[r2SCAN+rVV10] antifluorite K2Se in Fm-3m: formation energy = -1.29 eV per atom [experimental value: formation enthalpy -375 kJ/mol (cubic)]